Computed values

1. SnSi$_{3}$CGe$_{3}$ (R3m): MACE-MPA-0 (machine-learned potential) lowest optical phonon at the zone centre (negative if imaginary) 51.57 cm⁻¹
2. MgCdSi$_{2}$As$_{4}$ (I$\bar{4}$): LDA volume 23 Å³ per atom
3. MgCu$_{2}$GeSe$_{4}$ (I$\bar{4}$2m), uniaxial strain ∥ [001]: +3%: GW (G0W0@HSE06) calculated band gap 1.2 eV
4. PbSi4C5 (P3m1): LAK calculated band gap 0.7 eV
5. ScGeSbTe$_{4}$ (R3m), +3% (0001) biaxial strain, out-of-plane dimension fixed: rVV10 lowest optical phonon at the zone centre (negative if imaginary) 28.15 cm⁻¹
6. InGa$_{5}$N$_{5}$Sb (P3m1): HSE06 formation energy -0.2 eV per atom
7. YAg$_{2}$Al (P6$_{3}$/mmc), same cell size and shape as YPd$_{2}$Al: HSEsol+SOC density of states within about 0.2 eV of the Fermi level 0.476 states/eV per atom
8. Ag2ZrP2 (P-3m1): HSE06 volume 18 Å³ per atom
9. Cd$_{2}$HgMgSSe$_{3}$ (Pm): r²SCAN mean electron effective mass 0.11 electron masses
10. HfSeH2 (R3m): r²SCAN (remark: doubtful: two programs disagree under PBEsol) calculated smallest direct gap 1.013 eV
11. Ag$_{2}$CdGeS$_{2}$Te$_{2}$ (Fmm2): LDA volume 25 Å³ per atom
12. Rb$_{3}$AlGa$_{2}$O$_{6}$ (C2/m): GGA-PBEsol hole mass (harmonic mean over directions) 1.120 m_e, shear modulus (Hill average) 62.18 GPa, Young's modulus (Hill average) 158.8 GPa, Poisson's ratio (Hill average) 0.277, longitudinal speed of sound in a polycrystal 5.970 km/s
13. Sr5Se3STe (Cm): r²SCAN formation energy -2.3 eV per atom
14. SnPtS$_{2}$Te$_{2}$ (P3m1): r2SCAN+rVV10 (remark: doubtful: it relaxed to a cell whose proportions differ from the given one's by over 8%) formation energy -0.5 eV per atom
15. ordered Cd$_{0.2}$Zn$_{0.8}$O (C2/m): r2SCAN+D3(BJ) (remark: doubtful: it includes the strain energy of another functional's geometry) formation energy -1.5 eV per atom
16. LaYAgZn (F$\bar{4}$3m): HSE06 volume 26 Å³ per atom
17. Ni2B (I4/mcm), -2.4% uniaxial strain along [001]: WC density of states within about 0.2 eV of the Fermi level 0.637 states/eV per atom
18. orthorhombic OsB2 (Pmmn), +2% biaxial strain in the (001) plane, other dimensions held: WC density of states within about 0.2 eV of the Fermi level 0.210 states/eV per atom
19. SrSn$_{2}$SbAs (C2/m): HSE06 formation energy -0.5 eV per atom
20. Na$_{2}$NbO$_{3}$F (I4mm): GGA-PBEsol hole mass (harmonic mean over directions) 1.625 m_e
21. BaMg$_{2}$P$_{2}$ (I4/mmm): sX-LDA calculated smallest direct gap 1.526 eV
22. YZrPt (P4/nmm): rMS-RPBEl volume 24 Å³ per atom
23. Sr3MgO4 (Cmmm): r²SCAN volume 15 Å³ per atom
24. Rb2MgCdAs2 (P-4m2): HSEsol calculated smallest direct gap 1.110 eV